Calculated properties

Bi3Te2S (space group P-3m1), interstitial Br / the study of a defect (r2SCAN+rVV10, against HSE06's band edges) / formation energy of the defect with the Fermi level at mid-gap, under growth conditions that favour it 1.76 eV / interstitial formation energy at mid-gap (elemental reference) 0.55 eV
tetragonal MgHg2Cd2Te5 (space group I-4m2, No. 119), interstitial O (O_i) / the study of a defect (r2SCAN+rVV10, against HSE06's band edges) / formation energy of the defect with the Fermi level at mid-gap, under growth conditions that favour it 2.64 eV / interstitial formation energy at mid-gap (elemental reference) -1.45 eV
triclinic Sr7V4Te12O41 (space group P-1, No. 2), Co incorporated on the Te sublattice (Co_Te) / the study of a defect (r2SCAN, against HSE06's band edges) / formation energy of the defect with the Fermi level at mid-gap, under growth conditions that favour it 1.95 eV
pyrochlore Y2Ge2O7 (space group Fd-3m, No. 227), Rh incorporated on the Ge sublattice (Rh_Ge) / the study of a defect (r2SCAN, against HSE06's band edges) / formation energy of the defect with the Fermi level at mid-gap, under growth conditions that favour it 0.39 eV
orthorhombic ScSbS3 (space group Pnma, No. 62), Sb-on-Sc antisite defect (Sb_Sc) / the study of a defect (r2SCAN+rVV10, against HSE06's band edges) / formation energy of the defect with the Fermi level at mid-gap, under growth conditions that favour it 0.24 eV
orthorhombic Ca2Ga2O5 (space group Ima2, No. 46), Co incorporated on the Ga sublattice (Co_Ga) / the study of a defect (r2SCAN, against HSE06's band edges) / formation energy of the defect with the Fermi level at mid-gap, under growth conditions that favour it 0.26 eV / mid-gap defect formation energy minimised over sites and allowed chemical potentials 0.26 eV
X2-Sc2SiO5 (space group C2/c, No. 15), interstitial Cu (Cu_i) / the study of a defect (r2SCAN, against HSE06's band edges) / formation energy of the defect with the Fermi level at mid-gap, under growth conditions that favour it 2.00 eV / Cu_i formation energy (EF at midgap, elemental Cu reference) 2.00 eV
monoclinic Zn3TeSe2 (space group Cc, No. 9), interstitial P (P_i) / the study of a defect (r2SCAN+rVV10, against HSE06's band edges, with one trapped carrier's self-interaction removed) / formation energy of the defect with the Fermi level at mid-gap, under growth conditions that favour it 2.94 eV / interstitial formation energy at mid-gap (elemental reference) 2.94 eV
cubic Ga7AlP8 (space group F-43m, No. 216), Cd incorporated on the Al sublattice (Cd_Al) / the study of a defect (r2SCAN, against HSE06's band edges) / formation energy of the defect with the Fermi level at mid-gap, under growth conditions that favour it 0.44 eV / mid-gap defect formation energy minimised over sites and allowed chemical potentials 0.44 eV
wurtzite-derived ZnTiN2, Bi incorporated on the Ti sublattice (Bi_Ti) / the study of a defect (r2SCAN, against HSE06's band edges) / formation energy of the defect with the Fermi level at mid-gap, under growth conditions that favour it 3.14 eV
rhombohedral Zn4SeS3 (space group R3m, No. 160), native Zn interstitial (Zn_i) / the study of a defect (r2SCAN, against HSE06's band edges) / formation energy of the defect with the Fermi level at mid-gap, under growth conditions that favour it 2.13 eV / interstitial formation energy at mid-gap (elemental reference) 2.13 eV
cubic In2O3, interstitial Be (Be_i) / the study of a defect (r2SCAN, against HSE06's band edges) / formation energy of the defect with the Fermi level at mid-gap, under growth conditions that favour it -1.14 eV / interstitial formation energy at mid-gap (elemental reference) -4.03 eV
orthorhombic KAlO2 (space group Pbca, No. 61), Be incorporated on the Al sublattice (Be_Al) / the study of a defect (r2SCAN, against HSE06's band edges, with one trapped carrier's self-interaction removed) / formation energy of the defect with the Fermi level at mid-gap, under growth conditions that favour it 0.31 eV
beta-GaN, interstitial H (H_i) / the study of a defect (r2SCAN, against HSE06's band edges) / formation energy of the defect with the Fermi level at mid-gap, under growth conditions that favour it 1.77 eV
orthorhombic CaZrO3, interstitial Li (Li_i) / the study of a defect (r2SCAN, against HSE06's band edges, with one trapped carrier's self-interaction removed) / formation energy of the defect with the Fermi level at mid-gap, under growth conditions that favour it -0.48 eV / interstitial formation energy at mid-gap (elemental reference) -0.77 eV
pyrite-type GeN2 (space group Pa-3), Sn on Ge's site / the study of a defect (r2SCAN, against HSE06's band edges) / formation energy of the defect with the Fermi level at mid-gap, under growth conditions that favour it 0.97 eV